First-principles data

vdW-DF-cx predicts that the (001) face of GeSi3 (No. 12) (slab thickness 6.7 Å, H-passivated) has an electron affinity χ of 3.6 eV.